DFT results

Crystal  Space group  System  Functional  Remark  Quadrupole interaction constant eQV_zz/h for zirconium-91 [MHz]  Voronoi spin population of the atom [electrons]
monoclinic zirconium oxide  P2₁/c  Al_Zr–Fᵢ, charge -1, spin 1/2, about C1 symmetry, nucleus: Zr with 8 O at 2.05 to 2.36 Å, 2.23 Å from the atom with the most spin  r2SCAN on HSE06 geometries  this charge is never the stable one  24.0  -0.014